First-principles data

crystal	symmetry	system	theory	result
CoFe	C2/m	neutral Fe vacancy (next to 4 Co and 4 Fe), 24-atom cell, Co-rich	DFT (PBE)	E_f 1.90 eV
CdZn2SSe2	Cm	-	PET-OMAD-S (machine-learned potential)	arithmetic mean of the Voigt and Reuss shear moduli 24.05 GPa; Young's modulus E in the Hill approximation 63.84 GPa; Poisson's ratio (Voigt–Reuss–Hill average) 0.327; vL (polycrystal) 4.237 km s⁻¹; polycrystalline shear wave velocity 2.147 km s⁻¹; Debye temperature from elastic constants 252.0 K
(111) bcc molybdenum surface	-	t_film = 5.4 Å	DFT (PBEsol)	average nearest-neighbor distance ⟨dNN⟩ 2.510 Å; film thickness measured between the outermost atomic centers 3.939 Å; minimum distance between any two atoms 2.480 Å
ordered Sn0.5Ge0.5O2	Cmmm	-	rigid-ion Morse (force field)	incompressibility 247 GPa